Computed values

formula & symmetry & theory & smallest direct bandgap in single-shot GW (G₀W₀) with spin–orbit effects [eV] & computed Eg,dir − Eg (G0W0+SOC) [eV] \\
\hline
ZnBeTe2 & I-42d & G₀W₀@r2SCAN (with r2SCAN's spin-orbit coupling added) & 2.94 & 0.06 \\